Q: What does MS2 give for hexagonal ZrVN<sub>2</sub> (P-6m2) (remark: doubtful: it includes the strain energy of another functional's geometry)?
A: The formation energy is -1.32 eV/atom.

Task: estimate the vdW-DF2 result for TiTaW2Mo4 (P4/mmm).
Answer: formation energy -0.14 eV/atom

Task: estimate the SevenNet-0 (machine-learned potential) result for RuNiGeSi (Pm).
Answer: formation energy -0.44 eV/atom

Task: estimate the PET-OMAD-S (machine-learned potential) result for orthorhombic In<sub>2</sub>PAs (Ima2).
Answer: formation energy -0.20 eV/atom

Q: What does PBEsol give for monoclinic TaBiP<sub>2</sub>O<sub>10</sub> (Pm) (remark: doubtful: it includes the strain energy of another functional's geometry)?
A: The formation energy is -1.58 eV/atom.

Q: What does TPSS give for rhombohedral MgGeSi<sub>2</sub>O<sub>6</sub> (R3) (remark: doubtful: it includes the strain energy of another functional's geometry)?
A: The formation energy is -2.39 eV/atom.

Task: estimate the LAK result for monoclinic Sn<sub>2</sub>GeP<sub>4</sub> (P2<sub>1</sub>/m).
Answer: formation energy 0.26 eV/atom

Task: estimate the PBE result for WMoCuAl5 (P4/mmm).
Answer: formation energy -0.21 eV/atom

Q: What does PBEsol give for trigonal BaAg<sub>2</sub>S<sub>2</sub> (P-3m1)?
A: The formation energy is -0.91 eV/atom.

Q: What does SevenNet-0 (machine-learned potential) give for Fe5Co4Pt (P4/mmm) (remark: doubtful: it relaxed to a cell whose proportions differ from the given one's by over 8%)?
A: The formation energy is -0.08 eV/atom.

Task: estimate the r2SCAN result for TaW3Se8 (Pmm2) (remark: doubtful: it includes the strain energy of another functional's geometry).
Answer: formation energy -0.65 eV/atom

Q: What does PBE give for Hf3TaSi8 (C222)?
A: The formation energy is -0.50 eV/atom.

Q: What does PBE give for monoclinic Bi<sub>2</sub>CS (Cm)?
A: The formation energy is 0.63 eV/atom.

Task: estimate the PBE result for monoclinic VTaC<sub>2</sub> (P2/m).
Answer: formation energy -0.55 eV/atom

Q: What does PBE give for rhombohedral GaAlP<sub>2</sub> (R3m)?
A: The formation energy is -0.53 eV/atom.

Task: estimate the PET-OMAD-S (machine-learned potential) result for tetragonal TiGa<sub>8</sub> (I4/mmm).
Answer: formation energy -0.07 eV/atom